- Rb2Na3Br5 [C2/m]: DFT (PBEsol) lowest ω_opt(Γ) (< 0 if imaginary) 41.26 cm-1
- Li2IrSi3 [P63/mmc]: DFT (PBEsol) lowest ω_opt(Γ) (< 0 if imaginary) 120.3 cm-1
- Sc₂N [P6₃mc, hexagonal]: DFT (PBEsol) lowest ω_opt(Γ) (< 0 if imaginary) 55.12 cm-1
- ZnHg₂MgTe₄ [R3m, rhombohedral]: DFT (PBEsol) lowest ω_opt(Γ) (< 0 if imaginary) 18.64 cm-1
- Al₂Ru₃Mo [P4/mmm, tetragonal]: DFT (PBEsol) lowest ω_opt(Γ) (< 0 if imaginary) 120.7 cm-1
- CuSbSe [Pmn2₁, orthorhombic]: PET-MAD-S 1.6 (machine-learned potential) lowest ω_opt(Γ) (< 0 if imaginary) 54.67 cm-1
- SnInSr₂ [Fm-3m, cubic]: DFT (PBEsol) lowest ω_opt(Γ) (< 0 if imaginary) 80.42 cm-1
- Ni₂PtCo [I4/mmm, tetragonal]: DFT (PBEsol) lowest ω_opt(Γ) (< 0 if imaginary) 169.0 cm-1
- SrNi2Si2 [I4/mmm]: DFT (PBEsol) lowest ω_opt(Γ) (< 0 if imaginary) 121.7 cm-1
- Pd₃W [Pmmn, orthorhombic]: SevenNet-0 (machine-learned potential) lowest ω_opt(Γ) (< 0 if imaginary) 75.37 cm-1
- Sc2TiB6 [P6/mmm]: MACE-MPA-0 (machine-learned potential) lowest ω_opt(Γ) (< 0 if imaginary) 226.6 cm-1
- AuKCl₂ [C2/m, monoclinic]: GAM lowest ω_opt(Γ) (< 0 if imaginary) 73.25 cm-1
- GaAuS₂ [R-3m, rhombohedral]: SevenNet-0 (machine-learned potential) lowest ω_opt(Γ) (< 0 if imaginary) 52.12 cm-1
- W₃V₄ [I4/mmm, tetragonal]: PET-OMAD-S (machine-learned potential) lowest ω_opt(Γ) (< 0 if imaginary) 52.04 cm-1
- MgIn2Po4 [I-42m]: DFT (PBEsol) lowest ω_opt(Γ) (< 0 if imaginary) 35.39 cm-1
- ZnCaBa [I4mm, tetragonal]: DFT-LDA lowest ω_opt(Γ) (< 0 if imaginary) 89.47 cm-1
- ScPd4Au5 [P-1]: DFT (PBEsol) lowest ω_opt(Γ) (< 0 if imaginary) 78.60 cm-1
- MnTiSb [Pnma, orthorhombic]: DFT (PBEsol) lowest ω_opt(Γ) (< 0 if imaginary) 52.84 cm-1
- Al₄AgLaGe₂ [R-3m, rhombohedral]: PET-OMat-S (machine-learned potential) lowest ω_opt(Γ) (< 0 if imaginary) 36.71 cm-1
- NiFeHfSi₂ [I-4m2, tetragonal]: DFT (PBEsol) lowest ω_opt(Γ) (< 0 if imaginary) 138.2 cm-1
- Cu₂AgAu₂Pd₂ [C2/m, monoclinic]: DFT (PBEsol) lowest ω_opt(Γ) (< 0 if imaginary) 76.78 cm-1
- MoNi2Si3 [R3m]: PET-OMat-S (machine-learned potential) lowest ω_opt(Γ) (< 0 if imaginary) 106.6 cm-1
- YSbS₃ [P2₁/m, monoclinic]: DFT (PBEsol) lowest ω_opt(Γ) (< 0 if imaginary) 64.76 cm-1
- NiFe₂Mn [P3m1, trigonal]: MEAM (force field) lowest ω_opt(Γ) (< 0 if imaginary) 85.22 cm-1
- Sn₄CuTi [P4/mcc, tetragonal]: DFT (PBEsol) lowest ω_opt(Γ) (< 0 if imaginary) 61.15 cm-1
- ZnNa₂PH [P2₁/m, monoclinic]: PET-MAD-S 1.6 (machine-learned potential) lowest ω_opt(Γ) (< 0 if imaginary) 101.0 cm-1
- Sn₄Ir [P4/nbm, tetragonal]: DFT (PBEsol) lowest ω_opt(Γ) (< 0 if imaginary) 51.77 cm-1
- Al₂GaP₂Sb [I-4m2, tetragonal]: DFT (PBEsol) lowest ω_opt(Γ) (< 0 if imaginary) 71.34 cm-1
- Al₂Fe₃Ti [P4/mmm, tetragonal]: PET-OMat-S (machine-learned potential) lowest ω_opt(Γ) (< 0 if imaginary) 149.0 cm-1
- ZrScMg [I4mm, tetragonal]: DFT (PBEsol) lowest ω_opt(Γ) (< 0 if imaginary) 181.3 cm-1
- Ag₄Au₃Mg₂ [C2/m, monoclinic]: EAM (force field) lowest ω_opt(Γ) (< 0 if imaginary) 47.45 cm-1
- Ta₂Ba₂O₇ [C2/m, monoclinic]: MACE-MPA-0 (machine-learned potential) lowest ω_opt(Γ) (< 0 if imaginary) 60.60 cm-1